Computed values

We ran DFT-LDA on rhombohedral BiAl3O6 in R3 and found that its energy of formation is -2.70 eV per atom.
We ran GGA-PBE on La2LuInO6 in R3 and found that its energy of formation is -2.89 eV per atom.
When Ti2Ni2Cu2Al9 in P3m1 is calculated with GGA-PBEsol, the energy of formation is -0.28 eV per atom.
When tetragonal NaAgCl2 in P4/mmm is calculated with GGA-PBE, the energy of formation is -1.18 eV per atom.